Calculations on the tetragonal MnCo2Ga3(103) surface (P4/mmm, tetragonal) (terminated by MnCoGa2 over CoGa) with r2SCAN yield an outward relaxation of surface Ga atoms relative to the slab center of 0.15 Å, an outward relaxation of surface Mn atoms relative to the slab center of -0.04 Å and an outward relaxation of surface Co atoms relative to the slab center of 0.08 Å.

With HSE06, we obtain for C on N's site in Ba3ZnON2 (P4/mmm) an ε(1+/0) − E_v of 0.47 eV, an E_c − ε(1+/0) of 0.82 eV, an ε(0/1-) − E_v of 0.82 eV and an E_c − ε(0/1-) of 0.47 eV.

Calculations on the orthorhombic BaTiO3(010) surface (terminated by half a layer of O over BaTiO) with r2SCAN yield an outward relaxation of surface O atoms relative to the slab center of -0.24 Å.

With r2SCAN, we obtain for the (001) surface of Sc2SbSe (Pmmn) (ending in Se over 2 Sc) an outward relaxation of surface Se atoms relative to the slab center of -0.11 Å.